Calculated properties

compound	space group	case	functional	remark	surface formation energy [J m⁻²]
monoclinic ordered CdGeAs<sub>0.5</sub>P<sub>1.5</sub>	No. 5	(30-1) slab	r2SCAN	-	0.70
monoclinic Zr<sub>2</sub>Ni<sub>2</sub>P<sub>3</sub>	No. 12	(40-3) slab, without spin polarization	r2SCAN	-	1.35
tetragonal Ca<sub>5</sub>Au<sub>2</sub>N<sub>4</sub>	No. 130	(210) slab	r2SCAN	may be polar	0.98
Zn2GeSiN4	P21	(10-1) surface	r2SCAN	-	1.95